Computed values

| Compound | System | Method | Remark | Cartesian force constant of the bonded pair projected onto the bond axis [eV/Å²] | Band composition (share of the assigned motion) [%] |
|---|---|---|---|---|---|
| AlN(10-10) surface with each top-layer Al capped by one NH2 and each top-layer N by one H | band of the N-C stretch of CH3 bonded to N (the 3rd highest in wavenumber of 3 such; 2 modes per cell) at the reacting site after the step N-H* + Hf(NEtMe)4 → N-Hf(NEtMe)3* + HNEtMe, cell area 0.9 nm² | r²SCAN+rVV10 | noisy force constants; the product may have lower forms | 18.7 | 32 |